DFT results

formula  symmetry  system  method  remark  result  expt.
orthorhombic perovskite BaTiO3  -  -  DD-r²SCANH  -  calculated band gap 3.97 eV  BaTiO3 (perovskite, P4mm): band gap 3.3 eV (approximate)
SrCF  C2/m  -3% biaxial strain in the (001) plane  DFT (LDA)  -  calculated minimum vertical band gap 3.713 eV  -
TiNbN2  P4/mmm, no. 123  (001) plane strained biaxially by -1.6%  DFT (LDA)  doubtful  strain energy E_s 13.46 meV per atom  -
MoCu5  Cmmm, no. 65  -  DFT (r2SCAN)  doubtful: it includes the strain energy of another functional's geometry  formation enthalpy 0.26 eV atom⁻¹  -
Sr5CaCd4  P4/mmm  -2% biaxial strain in the (001) plane  DFT (LDA)  -  density of states N(E) averaged over approximately E_F ± 0.2 eV 0.774 states/eV per atom  -
V2MoCrN4  P-6m2, no. 187  -  hybrid DFT (HSE06)  -  calculated band gap 0.00 eV  -
LaHgGa2Al4  P4/mmm, no. 123  -  TM  -  V/N 20.0 Å3/atom  -
simple cubic Bi  -  -  DFT (r2SCAN)  -  compression modulus 51 GPa  Bi (R-3m): bulk modulus 31 GPa (polycrystal)
Fe2CoNiB4  Amm2, no. 38  (010) plane strained biaxially by +1%  MGGAC  -  density of states N(E) averaged over approximately E_F ± 0.2 eV 0.422 states/eV per atom; spin polarisation in the vicinity of the Fermi level -18.53 %; highest spin magnetic moment among all atomic sites 1.562 μ_B  -
V3Si5C8  P3m1, no. 156  -  DFT-PBEsol  -  calculated band gap 0.00 eV  -
Mo5Ni  C2/m, no. 12  -  DFT-PBEsol  -  V/N 14.7 Å3/atom  -
SrZn5P4  P-3m1  -  hybrid DFT (HSE06)  doubtful  calculated minimum vertical band gap 1.432 eV  -